compound & space group & system & functional & BEEF-vdW error estimate for E$_{ads}$(O) [eV] & Bayesian error estimate for the OH adsorption energy (BEEF-vdW) [eV] & BEEF-vdW error estimate for the adsorption energy of O relative to that of OH [eV] \\
\hline
CuAgAu$_2$ & P4/mmm & (102) surface plane & the study of adsorption in BEEF-vdW (on RPBE's structures) & 0.22 & 0.23 & 0.18 \\